Al$_{3}$AsP$_{2}$ (space group Cmc2$_{1}$)
functional: an optimally tuned hybrid (PBE-based, with a spin-orbit correction)
calculated difference between the minimum direct gap and the fundamental gap with the optimally tuned hybrid functional: 0.31 eV

scandium(III) selenide (Sc$_{2}$Se$_{3}$) (space group Fddd)
functional: an optimally tuned hybrid (PBE-based, with a spin-orbit correction)
calculated difference between the minimum direct gap and the fundamental gap with the optimally tuned hybrid functional: 0.03 eV

LiAgP2S6 (space group C2/m)
functional: an optimally tuned hybrid (PBE-based, with a spin-orbit correction)
calculated difference between the minimum direct gap and the fundamental gap with the optimally tuned hybrid functional: 0.38 eV

I-copper tungsten sulfide (space group I$\bar{4}$2m)
functional: an optimally tuned hybrid (PBE-based, with a spin-orbit correction)
calculated difference between the minimum direct gap and the fundamental gap with the optimally tuned hybrid functional: 0.31 eV

CuAl$_{2}$PN$_{4}$ (space group Pmc2$_{1}$)
functional: an optimally tuned hybrid (PBE-based, with a spin-orbit correction)
calculated difference between the minimum direct gap and the fundamental gap with the optimally tuned hybrid functional: 0.33 eV

LiSrSb (space group Pnma)
functional: an optimally tuned hybrid (PBE-based, with a spin-orbit correction)
calculated difference between the minimum direct gap and the fundamental gap with the optimally tuned hybrid functional: 0.00 eV

Si$_{3}$O$_{6}$S (space group P2$_{1}$)
functional: an optimally tuned hybrid (PBE-based)
calculated difference between the minimum direct gap and the fundamental gap with the optimally tuned hybrid functional: 0.00 eV
tuned percentage of short-range HF exchange: 27.3 %
Wannier function spread (tuning orbital): 1.32 Å²

CrVO4-type InPO4 (space group Cmcm)
functional: an optimally tuned hybrid (PBE-based, with a spin-orbit correction)
calculated difference between the minimum direct gap and the fundamental gap with the optimally tuned hybrid functional: 0.32 eV

(H$_{3}$O)$_{8}$NiSn$_{3}$Cl$_{24}$·32H$_{2}$O (space group P$\bar{1}$)
functional: an optimally tuned hybrid (PBE-based, with a spin-orbit correction)
calculated difference between the minimum direct gap and the fundamental gap with the optimally tuned hybrid functional: 0.00 eV

boron nitride (BN) (space group P6$_{3}$/mmc)
functional: an optimally tuned hybrid (PBE-based)
calculated difference between the minimum direct gap and the fundamental gap with the optimally tuned hybrid functional: 0.02 eV
tuned percentage of short-range HF exchange: 31.4 %
Wannier function spread (tuning orbital): 1.33 Å²

BaBe2O3 (space group Cmcm)
functional: an optimally tuned hybrid (PBE-based, with a spin-orbit correction)
calculated difference between the minimum direct gap and the fundamental gap with the optimally tuned hybrid functional: 0.00 eV

Li$_{2}$CdSiSe$_{4}$ (space group Pmn2$_{1}$)
functional: an optimally tuned hybrid (PBE-based, with a spin-orbit correction)
calculated difference between the minimum direct gap and the fundamental gap with the optimally tuned hybrid functional: 0.00 eV